Computed values

- MgPd8 (I4/mmm), temperature: 300: Boltzmann equation in PET-MAD, on a structure that the potential relaxed and DFT didn't mean width of the phonons, as a share of their frequency, at 300 K by the Boltzmann equation in a learned potential 2.07 %, share of the heat-carrying phonons' scattering that is by four-phonon collisions at 300 K by the Boltzmann equation in a learned potential 8.7 %, free path beyond which half of the heat is carried at 300 K by the Boltzmann equation in a learned potential 8.9 nm